Computed values

According to r²SCAN+rVV10, the reaction Si-O + NH3 → Si-NH2 + H-O of one molecule with one Si-O bond in porous organosilicate glass (SiCOH) with a CH3:Si ratio of 2:3 (Si$_{27}$C$_{18}$O$_{45}$H$_{54}$ model) (precursor complex at one typical site, r(Si–O) = 1.62 Å, first shell of attacked Si: 3 O + 1 C, of leaving O: 2 Si, θ(Si–O–Si) = 152°) (remark: the glass is a bond-switching model) has a distance from the attacked Si to the leaving O of 1.62 Å, a distance from the attacked Si to the molecule's N of 4.03 Å, a distance from the molecule's N to the transferred H of 1.02 Å and a distance from the leaving O to the transferred H of 3.93 Å.